Computed values

Crystal & Space group & System & Theory & Remark & Result \\
\hline
gas-phase reaction Ga(OtBu)3 → Ga(OtBu)2 + OtBu & - & - & a collision-limit estimate on CCSD(T)//PBE0-D3(BJ) & not checked against measurements & maximum possible log10 k∞ at 200 °C, k∞ in s⁻¹ -23.2; maximum possible log10 k∞ at 300 °C, k∞ in s⁻¹ -15.4; maximum possible log10 k∞ at 400 °C, k∞ in s⁻¹ -10.0 \\
4H-carborundum & - & barium at the carbon position, Wyckoff 2b site, 4-fold coordinated by Si, mean neighbour distance 1.88 Å & r²SCAN with HSE06 band edges & - & max. stable charge state q 5 e; lowest charge state that is stable -2 e \\
aqueous cleavage of the Sn-O bond of Sn(OH)3-OGa(OH)2(H2O) (a cluster model of an oxide of In, Ga, Zn or Sn, such as IGZO or ITO) by oxalic acid & - & 3 added explicit waters, c(etchant) = 1 mol/L, via initial addition of the new group to the metal & LC-ωPBE-D3(BJ)/SMD//B3LYP-D4 & this method missed its lab check; includes the metal's uptake of water; the metal may hold too few waters; forms with a further bridge, which can be much lower, were left out & ΔG of the product complex vs. separated reactants (25 °C) -98.7 kJ/mol \\
InGaZnO4 in the amorphous state & - & O atom (neighbours Ga at 1.87 Å (which has 4 O), Zn at 1.90 Å (4 O), In at 2.10 Å (5 O)), melt-quench model no. 2, without defects, 1 eV smearing, energy calibration from the experimental ZnO peak position & r²SCAN with a full core hole & not checked against measurements; a learned potential made the glass & O K-edge XAS peak cross-section (1st of 3 peaks) 0.75 Mb; σ_abs at O K-edge peak 2 of 3 0.83 Mb; O K-edge XANES peak cross-section (peak 3 of 3) 1.07 Mb \\
amorphous InGaZnO_x (In/Ga/Zn molar ratio 1/1/2) & - & Ga atom (bonded to 4 O; 3.74 Å from the defect) at interstitial H (charge +1; as a hydroxyl; nearest metals Zn at 2.4 Å, Zn at 2.6 Å, Zn at 2.9 Å, In at 2.9 Å and In at 3.4 Å) & r2SCAN meta-GGA & not checked against measurements; a learned potential made the glass; without the cell's charged background, about 0.2 eV higher per unit of positive charge; with the core hole its sign may differ & Ga 1s binding energy shift in the initial-state approximation, relative to the Ga mean in the pristine film -0.07 eV; initial-state gallium 1s core-electron binding energy minus that of the same atom without the defect 0.05 eV \\
AlN(10-10), with one NH2 on each top Al and one H on each top N & - & band of the symmetric N-H stretch of weakly hydrogen-bonded NH2 bonded to Al (4 modes per cell) at the reacting site after the step N-H* + MoO2Cl2 → N-MoO2Cl* + HCl, 0.9 nm² cell & r²SCAN+rVV10 & not checked against measurements; the product may have lower forms & absolute IR intensity A per cell (E-field perpendicular to the surface) 12 km/mol \\
surface reaction Ta(NH3)F5* → TaF5* + NH3* on the N termination of ε-phase TaN(10-11) & - & - & optB88-vdW//rev-vdW-DF2 & this method puts whole depositions too far uphill & reaction energy with each species adsorbed separately -0.49 eV \\
alpha-quartz silicon(IV) oxide & #154 & complex of copper in an interstitial position and carbon at the oxygen position, charge +1, spin 1, about C1 symmetry, nucleus: Cu with 1 C at 1.90 Å and 3 O at 2.05 to 2.11 Å, part of the defect, 1.9 Å from the atom with the most spin & DD-PBE0 on HSE06 geometries & transition-metal guests' couplings missed their lab check; the ground state is unsure; the orbital term is left out, and may be large & anisotropic part (A∥ − A_iso)/2 of the ⁶³Cu hyperfine interaction 106 MHz \\